Simulation summary

* oxidation of the Si–Ge linkage in the SiGe model compound SiH₂(OH)–GeH₃ with AcOOH in H2O, 3 further explicit waters, etchant at 1 mol/L, multistep oxidation: PBE0-D3(BJ)/SMD//B3LYP-D4 (remark: this method missed its lab check) G(reactant complex) − G(separated reactants) at 25 °C 13.5 kJ mol⁻¹, ΔG‡(TS1) relative to separated reactants (Si–O formation + 2 H transfers, 25 °C) 65.6 kJ mol⁻¹, ΔG for forming the first intermediate, an adduct, from the separate reactants at 25 °C 64.0 kJ mol⁻¹, ΔG(IM2) relative to isolated reactants (adduct, T = 25 °C) 34.2 kJ mol⁻¹, Gibbs energy of the third transition state relative to the separated reactants (Si-O forms, Ge-O forms, Si-Ge breaks and O-O breaks, 25 °C) 69.8 kJ/mol, ΔG of the product complex vs. separated reactants (25 °C) -430.9 kJ mol⁻¹